{"compound": "Ti4CrFe3", "space_group": "No. 123", "method": "PBEsol", "formation energy from the elements [eV/atom]": -0.34}
{"compound": "In4SeS", "space_group": "R-3m", "method": "PBEsol", "formation energy from the elements [eV/atom]": -0.29}
{"compound": "MnS2", "space_group": "R-3m", "expt.": "MnS2 (hauerite, Pa-3): density = 3.481 g/cm³ (301 K, X-ray cell volume)", "method": "r2SCAN+rVV10", "density [g/cm3]": 3.280, "mean nearest-neighbor separation [angstrom]": 2.336, "cell parameter a [angstrom]": 3.349, "length of lattice vector c [angstrom]": 18.61, "mean bond length between the Mn site and its 6 nearest neighbours [angstrom]": 2.336}
{"compound": "SrAg2GeS3Se", "space_group": "No. 4", "method": "M06-SX", "calculated VBM–CBM gap [eV]": 1.52}
{"compound": "Hf3ZrCN2", "space_group": "No. 160", "system": "uniaxially strained by +4.5% along [11-20]", "method": "PBEsol", "average volume per atom [Å³ per atom]": 13.7}
{"compound": "Au7AgPdSn3", "space_group": "No. 44", "method": "r2SCAN", "average volume per atom [Å³ per atom]": 18.6}
{"compound": "SrPbCu2As2", "space_group": "P-3m1", "system": "on the lattice of SrCaCu2As2", "method": "rMS-RPBEl", "near-Fermi-level density of states (DOS, window half-width ≈ 0.2 eV) [states/eV per atom]": 0.168}
{"compound": "Hf3Fe", "space_group": "Pnma", "method": "MACE-MPA-0 (machine-learned potential)", "GH [GPa]": 37.07, "E_VRH [GPa]": 99.86, "relative energy E_rel (reference: Cmcm structure) [meV atom⁻¹]": 15.12, "polycrystalline Poisson's ratio ν (Hill average)": 0.347, "polycrystalline longitudinal sound velocity [km/s]": 3.541, "speed of sound (shear waves, polycrystal) [km/s]": 1.714}
{"compound": "MgGa2O4", "space_group": "Cmce", "method": "r2SCAN", "remark": "doubtful", "hole effective mass (harmonic mean over directions) [m0]": 1.865}
{"compound": "Fe5CoAl2", "space_group": "Pbam", "method": "r2SCAN", "net magnetization [Bohr magnetons per atom]": 1.78}
{"compound": "Zr2Ti2CN3", "space_group": "No. 160", "system": "uniaxially strained by +1.2% along [0001]", "method": "PBEsol", "near-Fermi-level density of states (DOS, window half-width ≈ 0.2 eV) [states/eV per atom]": 0.339, "strain-induced change in total energy [meV atom⁻¹]": 1.775, "uniaxial stress (tension positive) [GPa]": 4.575}
{"compound": "Pt4CoCuAl6", "space_group": "I4/mmm", "system": "+1% biaxial strain in the (001) plane, other dimensions held", "method": "r2SCAN", "mean nearest-neighbor separation [angstrom]": 2.589, "shortest Al–neighbor distance in the first coordination shell [angstrom]": 2.569, "longest Al bond length in the first coordination shell [angstrom]": 3.078}
{"compound": "Mg2CdZnS4", "space_group": "No. 156", "method": "r2SCAN", "effective mass of electrons [m0]": 0.24}
{"compound": "MnNi5Ga6", "space_group": "Immm", "system": "-2% biaxial strain in the (001) plane", "method": "PBEsol", "remark": "not the ground state", "near-Fermi-level density of states (DOS, window half-width ≈ 0.4 eV) [states/eV per atom]": 0.525, "spin polarisation near the Fermi level [%]": 0.35, "highest spin moment of any atom [μ_B]": 1.370, "strain-induced change in total energy [meV atom⁻¹]": 8.388, "mean in-plane stress (negative in compression) [GPa]": -5.894}
{"compound": "Li2PbF6", "space_group": "No. 162", "method": "SevenNet-0 (machine-learned potential)", "elastic modulus C44 [GPa]": 28.02, "polycrystalline Poisson's ratio ν (Hill average)": 0.252, "polycrystalline longitudinal sound velocity [km/s]": 3.786, "speed of sound (shear waves, polycrystal) [km/s]": 2.179, "Debye temperature ΘD from the average sound velocity [K]": 314.2}
{"compound": "2H-SnS2", "system": "+1.2% shear, axes [1-100] and [11-20]", "method": "r2SCAN+D3(BJ)", "strain-induced change in total energy [meV atom⁻¹]": 0.522, "shear component of the stress tensor [GPa]": 0.602}